## Mo-Co-Ru compound MoCo2Ru (space group P4/mmm)
r2SCAN results
N(EF): 0.60 per eV per atom

## ScYCTe (space group P-6m2)
r2SCAN results
N(EF): 0.14 per eV per atom

## ytterbium iridium silicide (YbIrSi) (space group Pnma)
r2SCAN results
N(EF): 1.54 per eV per atom

## Mg-Pd-Au compound Mg5Pd4Au (space group P4/mmm)
r2SCAN results
N(EF): 0.35 per eV per atom